Formula  Symmetry  System  Theory  Remark  Result
wurtzite AlN  P63mc  Ge on Al's site next to Ge on Al's site, in its lowest form at each charge  DFT (r2SCAN)  not checked against measurements  relaxation volume (charge 0) 9.2 Å³; slope of the formation energy with tensile biaxial strain in the (001) plane (charge 0) -38 meV/%; slope of the formation energy with tensile strain under uniaxial stress along [100] (charge 0, minimum over orientations) -18 meV/%; slope of the formation energy with tensile strain under uniaxial stress along [100] (charge 0, maximum over orientations) -6 meV/%
HfZrO4 (HZO)  Pc  V_O-Y_Hf complex, an ordered alloy, in its lowest form at each charge  DFT (r2SCAN)  not checked against measurements  relaxation volume (charge 0) 4.8 Å³
C  Fd-3m  O on C's site next to Sn on C's site, in its lowest form at each charge  DFT (r2SCAN)  -  relaxation volume (charge +1, Fermi level at the valence band top) 18.6 Å³; relaxation volume (charge +1, Fermi level at the conduction band bottom) 19.5 Å³; slope of the formation energy with tensile biaxial strain in the (001) plane (charge +1, Fermi level at the valence band top, minimum over orientations) -1021 meV/%; slope of the formation energy with tensile biaxial strain in the (001) plane (charge +1, Fermi level at the valence band top, maximum over orientations) -767 meV/%; slope of the formation energy with tensile strain under uniaxial stress along [110] (charge +1, Fermi level at the valence band top, minimum over orientations) -600 meV/%; slope of the formation energy with tensile strain under uniaxial stress along [110] (charge +1, Fermi level at the valence band top, maximum over orientations) -319 meV/%
silicon-I  -  Zn_Si-Zn_Si complex, in its lowest form at each charge  DFT (r2SCAN)  -  relaxation volume (charge -1, Fermi level at the valence band top) 4.9 Å³; relaxation volume (charge -1, Fermi level at the conduction band bottom) 7.7 Å³; slope of the formation energy with tensile biaxial strain in the (001) plane (charge -1, Fermi level at the valence band top, minimum over orientations) -62 meV/%; slope of the formation energy with tensile biaxial strain in the (001) plane (charge -1, Fermi level at the valence band top, maximum over orientations) -25 meV/%; slope of the formation energy with tensile strain under uniaxial stress along [110] (charge -1, Fermi level at the valence band top, minimum over orientations) -97 meV/%; slope of the formation energy with tensile strain under uniaxial stress along [110] (charge -1, Fermi level at the valence band top, maximum over orientations) 39 meV/%
4H-silicon carbide  -  V_C-Mg_Si complex, in its lowest form at each charge  hybrid DFT (HSE06)  not checked against measurements  relaxation volume (charge 0) 4.2 Å³; slope of the formation energy with tensile biaxial strain in the (001) plane (charge 0) -116 meV/%; slope of the formation energy with tensile strain under uniaxial stress along [100] (charge 0, minimum over orientations) -57 meV/%; slope of the formation energy with tensile strain under uniaxial stress along [100] (charge 0, maximum over orientations) -40 meV/%
ferroelectric orthorhombic hafnia  -  H_i-Ti_Hf complex, in its lowest form at each charge  DFT (r2SCAN)  not checked against measurements  relaxation volume (charge -2, Fermi level at the valence band top) 3.3 Å³; relaxation volume (charge -2, Fermi level at the conduction band bottom) -0.3 Å³
monoclinic ZrO2  P21/c  Nb on Zr's site next to Si on Zr's site, in its lowest form at each charge  hybrid DFT (HSE06)  not checked against measurements  relaxation volume (charge -1, Fermi level at the valence band top) 1.0 Å³; relaxation volume (charge -1, Fermi level at the conduction band bottom) 1.5 Å³
zircon (ZrSiO4)  -  P_Si-P_Si complex, in its lowest form at each charge  hybrid DFT (HSE06)  the pair may not be bound; not checked against measurements  relaxation volume (charge +2, Fermi level at the valence band top) -2.7 Å³; relaxation volume (charge +2, Fermi level at the conduction band bottom) 6.1 Å³; slope of the formation energy with tensile biaxial strain in the (001) plane (charge +2, Fermi level at the valence band top) -19 meV/%; slope of the formation energy with tensile strain under uniaxial stress along [100] (charge +2, Fermi level at the valence band top, minimum over orientations) -10 meV/%; slope of the formation energy with tensile strain under uniaxial stress along [100] (charge +2, Fermi level at the valence band top, maximum over orientations) -8 meV/%
beta-gallium(III) oxide  -  Ti_Ga-Be_Ga complex, in its lowest form at each charge  hybrid DFT (HSE06)  not checked against measurements  relaxation volume (charge 0) -6.6 Å³; slope of the formation energy with tensile biaxial strain in the (001) plane (charge 0) 128 meV/%; slope of the formation energy with tensile strain under uniaxial stress along [100] (charge 0) 19 meV/%
cubic yttria  -  V_Y-Mg_Y complex, in the lowest form on its migration path  DFT (r2SCAN)  the pair may not be bound; a rival form or path lies close; an unsure charge correction; not checked against measurements  relaxation volume (charge -4, Fermi level at the valence band top) 9.9 Å³; relaxation volume (charge -4, Fermi level at the conduction band bottom) -7.5 Å³
bcc niobium  -  He_i, in the lowest form on its migration path  RPBE  the same calculation in PBEsol missed its lab check  relaxation volume 7.3 Å³
WSi2 (tungsten disilicide)  I4/mmm  helium trapped by the tungsten vacancy, He next to 10 Si and 4 W  DFT (r2SCAN)  rough, from a coarse k-mesh  relaxation volume 0.3 Å³
zinc-blende GaP  F-43m  Ag on Ga's site, in its lowest form at each charge  DD-r2SCAN  not checked against measurements  relaxation volume (charge -1, Fermi level at the valence band top) 4.4 Å³; relaxation volume (charge -1, Fermi level at the conduction band bottom) 7.2 Å³; slope of the formation energy with tensile biaxial strain in the (001) plane (charge -1, Fermi level at the valence band top) -28 meV/%; slope of the formation energy with tensile strain under uniaxial stress along [110] (charge -1, Fermi level at the valence band top, minimum over orientations) -39 meV/%; slope of the formation energy with tensile strain under uniaxial stress along [110] (charge -1, Fermi level at the valence band top, maximum over orientations) 11 meV/%
wurtzite gallium nitride  P63mc  N_i-Mn_Ga complex, in its lowest form at each charge  DFT (r2SCAN)  not checked against measurements  relaxation volume (charge +1, Fermi level at the valence band top) 10.6 Å³; relaxation volume (charge +1, Fermi level at the conduction band bottom) 16.3 Å³; slope of the formation energy with tensile biaxial strain in the (001) plane (charge +1, Fermi level at the valence band top) -298 meV/%; slope of the formation energy with tensile strain under uniaxial stress along [100] (charge +1, Fermi level at the valence band top, minimum over orientations) -129 meV/%; slope of the formation energy with tensile strain under uniaxial stress along [100] (charge +1, Fermi level at the valence band top, maximum over orientations) -73 meV/%
sinoite (disilicon dinitride oxide)  -  H_i-N_O complex, in its lowest form at each charge  HSEsol  the pair may not be bound; not checked against measurements  relaxation volume (charge -2, Fermi level at the valence band top) 10.9 Å³; relaxation volume (charge -2, Fermi level at the conduction band bottom) -8.0 Å³; slope of the formation energy with tensile biaxial strain in the (001) plane (charge -2, Fermi level at the valence band top) -225 meV/%; slope of the formation energy with tensile strain under uniaxial stress along [100] (charge -2, Fermi level at the valence band top) -180 meV/%
zincblende gallium arsenide  -  Ag_i, in the lowest form on its migration path  DFT (r2SCAN)  a rival form or path lies close; this method missed its lab check  relaxation volume (charge +1, Fermi level at the valence band top) 18.3 Å³; relaxation volume (charge +1, Fermi level at the conduction band bottom) 36.0 Å³
MoP (molybdenum phosphide)  P-6m2  F_i, most stable site, F next to 3 Mo and 6 P  DFT (r2SCAN)  rough, from a coarse k-mesh  relaxation volume 10.7 Å³
WC-type tantalum nitride  -  V_N-P_N complex, in the lowest form on its migration path  DFT (r2SCAN)  a rival form or path lies close; not checked against measurements  relaxation volume 10.6 Å³
rutile tin dioxide  -  Ga_Sn-Ga_Sn complex, in its lowest form at each charge  hybrid DFT (HSE06)  the pair may not be bound; not checked against measurements  relaxation volume (charge -2, Fermi level at the valence band top) -7.1 Å³; relaxation volume (charge -2, Fermi level at the conduction band bottom) -24.7 Å³; slope of the formation energy with tensile biaxial strain in the (001) plane (charge -2, Fermi level at the valence band top) 60 meV/%; slope of the formation energy with tensile strain under uniaxial stress along [100] (charge -2, Fermi level at the valence band top) 13 meV/%
VC (vanadium carbide)  Fm-3m  B diffusing interstitially, at the highest saddle for diffusion in three dimensions, B next to 2 C  DFT (r2SCAN)  run without spin, though r2SCAN would give the crystal moments; rough, from a coarse k-mesh  relaxation volume 10.7 Å³
hexagonal lanthana  P-3m1  Zr_La-F_O complex, in its lowest form at each charge  DD-r2SCAN  not checked against measurements  relaxation volume (charge +2, Fermi level at the valence band top) -3.1 Å³; relaxation volume (charge +2, Fermi level at the conduction band bottom) -2.2 Å³; slope of the formation energy with tensile biaxial strain in the (001) plane (charge +2, Fermi level at the valence band top) 107 meV/%; slope of the formation energy with tensile strain under uniaxial stress along [100] (charge +2, Fermi level at the valence band top, minimum over orientations) -15 meV/%; slope of the formation energy with tensile strain under uniaxial stress along [100] (charge +2, Fermi level at the valence band top, maximum over orientations) 41 meV/%
α-quartz silica  P3221  S_O-Ge_Si complex, in its lowest form at each charge  DFT (r2SCAN)  not checked against measurements  relaxation volume (charge 0) 24.4 Å³; slope of the formation energy with tensile biaxial strain in the (001) plane (charge 0) -103 meV/%; slope of the formation energy with tensile strain under uniaxial stress along [100] (charge 0, minimum over orientations) -74 meV/%; slope of the formation energy with tensile strain under uniaxial stress along [100] (charge 0, maximum over orientations) -24 meV/%
zincblende indium phosphide  F-43m  H_i-Se_P complex, in its lowest form at each charge  DFT (r2SCAN)  -  relaxation volume (charge 0) 10.4 Å³; slope of the formation energy with tensile biaxial strain in the (001) plane (charge 0) -40 meV/%; slope of the formation energy with tensile strain under uniaxial stress along [110] (charge 0, minimum over orientations) -21 meV/%; slope of the formation energy with tensile strain under uniaxial stress along [110] (charge 0, maximum over orientations) -19 meV/%
rutile germania  -  N_O-Ga_Ge complex, in its lowest form at each charge  DD-r2SCAN  depends on the cell's size; not checked against measurements  relaxation volume (charge +4, Fermi level at the valence band top) 16.7 Å³; relaxation volume (charge +4, Fermi level at the conduction band bottom) 50.1 Å³; slope of the formation energy with tensile biaxial strain in the (001) plane (charge +4, Fermi level at the valence band top) -429 meV/%; slope of the formation energy with tensile strain under uniaxial stress along [100] (charge +4, Fermi level at the valence band top, minimum over orientations) -184 meV/%; slope of the formation energy with tensile strain under uniaxial stress along [100] (charge +4, Fermi level at the valence band top, maximum over orientations) -40 meV/%